Computed values

Q: What does PBEsol give for a single Ta adatom at a square-microfacet (A-type) step on the Pd(111) surface (remark: the same calculation in r2SCAN+rVV10 missed its lab check on barriers; the adatom is metastable, as it's lower once it enters or rearranges the surface)?
A: The E_d on the upper terrace (hop mechanism) is 0.121 eV, the energy barrier for hops parallel to the step, at its lower edge is 0.870 eV, the step-edge crossing barrier for a downward hop, referenced to the adatom at the upper edge is 1.747 eV, the E_ES (hopping), descent saddle relative to terrace saddle is 1.626 eV, the push-out barrier for step descent, from the upper edge is 0.290 eV and the Schwoebel barrier for exchange at the step edge (descent saddle less terrace saddle) is 0.169 eV.